Calculated properties

At the r2SCAN ΔSCF on r2SCAN+rVV10 geometries level, an O atom (in C7H5CoO2; bonded to C) of reacted CoCp(CO)2 (inserted into a surface Si-Si bond) on Si(100)-(2×1), with one F on each dimer atom (coverage 0.85 per nm²) (remark: its lab check passed, but had no case like this; other products may be lower) shows an O 1s binding energy (referenced to the vacuum level of the adsorbate-free surface, calibrated to one measured line) of 538.66 eV.
According to r2SCAN+rVV10, a two-layer H-MoTe2 slab in parallel orientation shearing from AbA-BcB to AbA-CaC stacking order (biaxial strain of -4%, stacking sequence read from the bottom up, capital letters denote anions) (remark: not checked against measurements) has a max. interlayer shear stress of 382 MPa, a second-order 2D elastic constant C11 of a single sheet of 123.5 N/m and a second-order 2D elastic constant C12 of a single sheet of 24.7 N/m.
According to HSE06-D3(BJ)//r2SCAN+rVV10, the reaction O-InMe2* + H → O-InMe(CH2)* + H2 (hydrogen abstraction by a radical; following O-H* + InMe3 → O-InMe2* + CH4; the grafted In is bonded to one O and one OH of the surface) on OH-terminated α-cristobalite SiO2(101) with 4.9 OH nm⁻² as single silanols (1.63 nm² supercell) has a computed pre-reaction bandgap of the thin slab with surface states included of 5.89 eV, a position of the slab's highest filled level on the vacuum scale prior to the reaction step of -7.14 eV, a vacuum-referenced LUMO level of the slab prior to the reaction of -1.25 eV, a computed E_LUMO − E_HOMO of the thin slab in the TS configuration (surface states counted) of 3.18 eV, a computed HOMO–LUMO gap of the thin slab after reaction (including surface states, any gaseous by-product removed) of 3.85 eV and a post-reaction HOMO level of the slab relative to E_vac (any gaseous by-product removed) of -6.38 eV.
According to HSE06 on r2SCAN geometries, an O atom (neighbours Zn at 1.90 Å (which has 3 O), Zn at 2.01 Å (4 O), Zn at 2.05 Å (4 O), In at 2.26 Å (5 O); 2.4 Å from the defect) at an O vacancy (charge +1; the missing O was bonded to 1 In, 1 Ga and 2 Zn; nearest metals Zn at 1.8 Å, Zn at 2.1 Å, In at 2.1 Å, Ga at 2.4 Å and Zn at 3.5 Å) in a-In–Ga–Zn–O with cation ratio In:Ga:Zn = 1:1:2 (remark: not checked against measurements; a learned potential made the glass; it may ionize in a larger cell; this form is never the stable one in HSE06) has a ¹⁷O Fermi contact term of -80.0 MHz, a smallest-magnitude principal component of the oxygen-17 hyperfine interaction of -66.0 MHz, an intermediate-magnitude principal value of the ¹⁷O hyperfine tensor of -67.0 MHz and a principal value of A(¹⁷O) with the largest magnitude of -108 MHz.
According to LAK on r2SCAN geometries, a Ga atom (with a share of the trapped electrons; neighbours O at 1.86, 1.91 and 1.91 Å; nearest metal Zn at 2.49 Å; 1.87 Å from the defect) at an O vacancy (charge 0; the missing O was bonded to 1 Ga and 2 Zn; nearest metals Zn at 1.7 Å, Ga at 1.9 Å, Zn at 2.5 Å, Zn at 3.3 Å and Ga at 3.8 Å) in reduced-density amorphous InGaZnO4 (ρ = 5.53 g cm⁻³) (remark: such values missed their lab check; a learned potential made the glass; it may ionize in a larger cell) has a gallium-71 quadrupolar coupling C_Q of -15.5 MHz and a quadrupolar asymmetry parameter η_Q of 0.37.
According to optB88-vdW//rev-vdW-DF2, *MoO2Cl → *MoOCl + *O over Mo(110) (remark: the same calculation in rev-vdW-DF2 missed its lab check) has an activation barrier relative to the adsorbed reactant of 0.36 eV.
At the PBE0-D3(BJ)//ωB97X-D3(BJ) level, the gas-phase dissociative electron attachment e⁻ + SnH2(NH3) → SnH(NH3) + H⁻ (remark: not checked against measurements) shows a thermochemical reaction threshold ΔE(0 K) of 2.07 eV.
According to HSE06 on r2SCAN+rVV10 geometries, rock salt Al0.75Sc0.25N with Zn on 8.33% of the cation sites and Si on 8.33% of the cation sites (stress-free, one quasi-random Al28Sc12Si4Zn4N48 cell) (remark: not checked against measurements) has a valence-band-edge shift from the wurtzite phase, referenced to the anions of 1.22 eV and a conduction-band offset relative to the wurtzite phase, aligned at the anions of -0.30 eV.
According to PBE0-D3(BJ)/SMD//B3LYP-D4, the aqueous cleavage of the Si-N bond of Si(NH2)3-N(SiH3)2 (a cluster model of silicon nitride) by water (helped by H2SO4) (3 further explicit waters, etchant at 1 mol/L, its parts already together, associative path) (remark: this method missed its lab check; in ωB97M-V/SMD it lies below a neighboring minimum, so is no barrier from that side) has a Gibbs free energy change from the isolated reactants to the second transition state (hydrogen transfer) at 25 °C of -46.7 kJ/mol.
According to harmonic transition-state theory on RPBE//rev-vdW-DF2, the bond scission of adsorbed SiH3SiH that gives SiH3* and SiH* on Si-terminated C54-type TiSi2(111) (remark: the saddle has no imaginary mode on a rigid slab) has a log10(k_f/s⁻¹) at 200 °C of 6.5, a log10(k_f/s⁻¹) at 300 °C of 7.3, a log10(k_f/s⁻¹) at 400 °C of 8.0 and a log10(k_rev/s⁻¹) at 300 °C, per site at unit coverages of 9.6.
At the transition-state theory on rev-vdW-DF2//r2SCAN+rVV10 level, tetrakis(ethylmethylamido)hafnium adsorbed on a full inhibitor layer of butanethiol (bound by BuSH → C4H9S* + ½ H2; 5.7 per nm²) on bare Ru(0001) (1.57 nm² cell, gas at 10 Pa) (remark: not checked against measurements; with estimated vibrations) shows a log10 θ_eq of the intact molecule at 250 °C, neglecting reactions of -11.9.
According to r2SCAN, interstitial Si in zinc-blende InP (F-43m) (charge +2) has an isotropic on-site force constant of Si of 6.8 eV/Å².
At the r2SCAN level, V_O near the m-HfO2(001)/a-SiO2 interface (5.9 Å into the monoclinic HfO2 from interface 1, total charge +2, reaction: H in the O vacancy + H on a nearby anion → the vacancy + H2) (remark: one path at one site in one model; the reactants have a lower arrangement; not checked against measurements) shows a forward reaction barrier of 0.82 eV and a reaction energy ΔE_r (E_FS − E_IS) of 0.73 eV.
According to RPBE//rev-vdW-DF2, the AlHCl adsorbate on Rh(111) (remark: the same calculation in rev-vdW-DF2 missed its lab check; a bond is so stretched that an adsorbate may be little more than its pieces; some starts fell apart, so it may be short-lived) has an E_form (ref. Al(s), HCl(g)) of -2.85 eV.
According to PBEsol, wurtzite AlN containing 8.33 at.% boron relative to total cations (-1% biaxially strained (0001) film, disorder represented by a single Al44B4N48 SQS, concerted polarization flip through the flat-layered hexagonal structure) (remark: the same calculation in r2SCAN+rVV10 missed its lab check; real films switch at far lower fields) has an intrinsic coercive field from the maximum slope of the switching path, forward of 38.2 MV/cm and an ideal coercive field from the steepest point of the switching energy profile, backward of 38.4 MV/cm.
At the harmonic transition-state theory on r2SCAN+rVV10//rev-vdW-DF2 level, splitting of chemisorbed SiFI into adsorbed SiF and an iodine adatom on Si-terminated WSi2(112) with the tetragonal structure (remark: the same calculation in rev-vdW-DF2 missed its lab check on barriers; the saddle is mainly another motion than the bond's breaking) shows a log10(k_f/s⁻¹) at 200 °C of 11.4, a log10(k_f/s⁻¹) at 300 °C of 11.6 and a log10(k_f/s⁻¹) at 400 °C of 11.7.